First-principles data

RPBE ΔSCF on r²SCAN+rVV10 geometries predicts that a C atom (in C13H17HfO; bonded to 3 H and C; C-C 1.49 Å) of reacted Hf(MeCp)2Me(OMe) (split into C13H17HfO (on Ru) and CH3 (on Ru)) on bare Ru(0001) (coverage 0.63 per nm²) (remark: not checked against measurements; other products may be lower) has a core-level C 1s binding-energy shift (relative to C bonded to 3 H and C in gaseous Hf(MeCp)2Me(OMe), after adding the adsorbate-free surface's work function) of -0.69 eV.

r²SCAN ΔSCF on r²SCAN+rVV10 geometries predicts that a C atom (bonded to H and 2 C, and to Mo of the surface; one of 2 alike) of intact adsorbed HfCp2Me2 on clean Mo(110) (surface coverage 0.89 nm⁻²) (remark: not checked against measurements; partly dissociated, with a bond stretched by over 18%; at best metastable, as a reacted form is lower) has a core-level C 1s binding-energy shift (relative to C bonded to H, 2 C and Hf in gaseous HfCp2Me2, after adding the adsorbate-free surface's work function) of -1.47 eV, an initial-state part of the C 1s shift (relative to C bonded to H, 2 C and Hf in gaseous HfCp2Me2, after adding the adsorbate-free surface's work function) of 1.07 eV and a final-state (screening) part of the C 1s shift (relative to C bonded to H, 2 C and Hf in gaseous HfCp2Me2, after adding the adsorbate-free surface's work function) of -2.54 eV.

HSE06 ΔSCF on r²SCAN+rVV10 geometries gives a C atom (in C4H11NSi; bonded to 2 H, N and C; one of 2 alike) of the adsorbed product of the step O-SiH2(NEt2)* + H → O-SiH(NEt2)* + H2 (earlier: SiH2(NEt2)2 binds at O-H and loses NEt2 as HNEt2) on α-cristobalite SiO2(101) with 4.9 single silanols per nm² (coverage 0.61 per nm²) (remark: not checked against measurements; the product may have lower forms) a core-level C 1s binding-energy shift (relative to C bonded to 2 H, N and C in gaseous SiH2(NEt2)2) of 0.00 eV.

PBEsol ΔSCF on r²SCAN+rVV10 geometries gives a C atom (in a molecule with no bond to the surface; bonded to H and 2 C; one of 5 alike) of intact adsorbed aniline on OH/H-terminated Si(100)-(2×1) (one of each per dimer, all OH on the same side of the dimer row) (surface coverage 0.85 nm⁻²) (remark: not checked against measurements) a core-level C 1s binding-energy shift (relative to C bonded to H and 2 C in gaseous aniline, 1.39 and 1.40 Å from its heavy neighbours) of -0.70 eV.

PBEsol ΔSCF on r²SCAN geometries predicts that a nearest-neighbor C_Al–C_O pair in alpha-alumina (charge -1, atom: C with 1 C at 1.32 Å and 3 Al at 1.94 to 2.08 Å, part of the defect) (remark: such values missed their lab check; less sure, as charge may have moved towards the hole) has a C 1s core-level binding energy shift relative to substitutional C on the Al site in charge state +1 of -9.91 eV.

HSE06 ΔSCF on r²SCAN+rVV10 geometries predicts that a C atom (in C2H6N; bonded to 3 H and N; one of 2 alike) of reacted ZrCp(NMe2)3 (split into C9H17N2Zr (on O and Zn) and C2H6N (on Ga)) on clean amorphous InGaZnO₄ surface (surface coverage 0.86 nm⁻²) (remark: not checked against measurements; one small patch, and a learned potential made the glass; other products may be lower) has a C 1s BE shift vs. C bonded to 3 H and N in ZrCp(NMe2)3(g) of 0.30 eV.

PBEsol ΔSCF on r²SCAN geometries gives Cᵢ in aluminum nitride (AlN) (charge +4, atom: C with 3 N at 1.38 Å and 3 Al at 2.20 Å, part of the defect) (remark: such values missed their lab check; less sure, as charge may have moved towards the hole) a C 1s core-level binding energy shift relative to substitutional C on the N site in charge state -1 of 10.33 eV.

PBEsol ΔSCF on r²SCAN+rVV10 geometries gives a C atom (bonded to 2 F, and to Ir of the surface) of intact adsorbed CF2 on Ir(111) slab with a p(2×2) array of O adatoms in threefold fcc positions (¼ monolayer) (surface coverage 0.98 nm⁻²) (remark: not checked against measurements; at best metastable, as a reacted form is lower) a C 1s binding energy shift relative to C bonded to 2 F in gas-phase CF₂, with the work function of the adsorbate-free surface added of -4.67 eV.